wurtzite GaN (No. 186), pair made of sulfur substituting for nitrogen and manganese substituting for gallium, net spin 4 μB at charge +1 and 5 μB at charge 0, in a metastable form at charge +1 by DFT (r2SCAN) (remark: such values missed their lab check) -> relaxation energy in charge state +1, from the equilibrium geometry of charge state 0 0.57 eV, S (q = +1, from the q = 0 geometry) 12, effective phonon frequency ħΩ for charge state +1 in the +1/0 configuration coordinate diagram 42 meV, relaxation energy in charge state 0, from the equilibrium geometry of charge state +1 0.64 eV, S (q = 0, from the q = +1 geometry) 13, effective phonon frequency ħΩ for charge state 0 in the +1/0 configuration coordinate diagram 42 meV
monoclinic HfO2, pair made of an oxygen monovacancy and calcium substituting for hafnium, on the O site with 3 Hf neighbours at a mean 2.08 Å, net spin 0 μB at charge 0 and 1 μB at charge -1, in a metastable form at charge -1 by HISS (remark: such values missed their lab check) -> relaxation energy in charge state 0, from the equilibrium geometry of charge state -1 1.43 eV, S (q = 0, from the q = -1 geometry) 45, effective phonon frequency ħΩ for charge state 0 in the 0/-1 configuration coordinate diagram 28 meV, relaxation energy in charge state -1, from the equilibrium geometry of charge state 0 1.45 eV, S (q = -1, from the q = 0 geometry) 43, effective phonon frequency ħΩ for charge state -1 in the 0/-1 configuration coordinate diagram 29 meV
bixbyite In2O3 (Ia-3), N on O's site next to a vacancy of O, net spin 1 μB at charge +2 and 0 μB at charge +1, in a metastable form at charge +2 by hybrid DFT (HSE06) (remark: one charge is never the lowest (negative U); such values missed their lab check) -> relaxation energy in charge state +2, from the equilibrium geometry of charge state +1 0.83 eV, S (q = +2, from the q = +1 geometry) 31, effective phonon frequency ħΩ for charge state +2 in the +2/+1 configuration coordinate diagram 22 meV, relaxation energy in charge state +1, from the equilibrium geometry of charge state +2 1.13 eV, S (q = +1, from the q = +2 geometry) 32, effective phonon frequency ħΩ for charge state +1 in the +2/+1 configuration coordinate diagram 31 meV
diamond cubic Si (Fd-3m), Bi on Si's site next to Te on Si's site, net spin 0 μB at charge +3 and 1 μB at charge +2 by hybrid DFT (HSE06) (remark: one charge is never the lowest (negative U); the pair isn't bound at some charges; such values missed their lab check) -> relaxation energy in charge state +3, from the equilibrium geometry of charge state +2 0.21 eV, S (q = +3, from the q = +2 geometry) 18, effective phonon frequency ħΩ for charge state +3 in the +3/+2 configuration coordinate diagram 12 meV, relaxation energy in charge state +2, from the equilibrium geometry of charge state +3 0.12 eV, S (q = +2, from the q = +3 geometry) 14, effective phonon frequency ħΩ for charge state +2 in the +3/+2 configuration coordinate diagram 9 meV
α-Al2O3 (R-3c), Re on Al's site, net spin 2 μB at charge 0 and 1 μB at charge -1 by HISS (remark: such values missed their lab check) -> relaxation energy in charge state 0, from the equilibrium geometry of charge state -1 1.19 eV, S (q = 0, from the q = -1 geometry) 15, effective phonon frequency ħΩ for charge state 0 in the 0/-1 configuration coordinate diagram 68 meV, relaxation energy in charge state -1, from the equilibrium geometry of charge state 0 1.13 eV, S (q = -1, from the q = 0 geometry) 15, effective phonon frequency ħΩ for charge state -1 in the 0/-1 configuration coordinate diagram 65 meV
beta-Si3N4 (P63/m), Al on Si's site next to interstitial H, net spin 0 μB at charge 0 and 1 μB at charge -1, in a metastable form at charge 0 by DFT (r2SCAN) (remark: a lower electronic state was found; one charge is never the lowest (negative U); such values missed their lab check) -> relaxation energy in charge state 0, from the equilibrium geometry of charge state -1 4.10 eV
4H-SiC (P63mc), N on C's site next to O on C's site, on the hexagonal site of C and the quasi-cubic site of C, net spin 0 μB at charge +1 and 1 μB at charge 0, in a metastable form at charge +1 by DFT (r2SCAN) (remark: one charge is never the lowest (negative U); from an extrapolated curve; such values missed their lab check) -> relaxation energy in charge state 0, from the equilibrium geometry of charge state +1 0.71 eV, S (q = 0, from the q = +1 geometry) 19
ZrHfO4 (No. 7), pair made of a hydrogen interstitial and an oxygen monovacancy, on the O site with 1 Hf + 2 Zr neighbours at a mean 2.11 Å, net spin 1 μB at charge -2 and 0 μB at charge -3 by DFT (r2SCAN) (remark: one charge would lose its carrier to a band; such values missed their lab check) -> relaxation energy in charge state -2, from the equilibrium geometry of charge state -3 0.94 eV, S (q = -2, from the q = -3 geometry) 34, effective phonon frequency ħΩ for charge state -2 in the -2/-3 configuration coordinate diagram 21 meV, effective phonon frequency ħΩ for charge state -3 in the -2/-3 configuration coordinate diagram 19 meV